Computed values

| Formula | Space group | System | Functional | Result |
|---|---|---|---|---|
| dyscrasite (Ag₃Sb) | Pmm2 | +1% biaxial strain in the (001) plane | r2SCAN | DOS near E_F (about ±0.2 eV) 0.291 states/eV per atom; avg. Fermi velocity v_F 9.351 10⁵ m/s; strain energy E_s 1.130 meV atom⁻¹; mean in-plane stress σ_∥ (positive = tensile) 0.827 GPa |
| RbPbI2Br | P4/mmm | at 2 GPa | PBE0@PBE | theoretical min. direct gap 2.347 eV |
| TiAl3-type Pd₃In | - | started as I4/mmm (form 2) | revPBE | ΔE_f -0.45 eV per atom |
| tetragonal SnSi₆C₇ | I4̄m2 | +1% biaxial strain in the (001) plane | PET-OMat-S (machine-learned potential) | strain energy E_s 2.607 meV atom⁻¹; mean in-plane stress σ_∥ (positive = tensile) 3.676 GPa |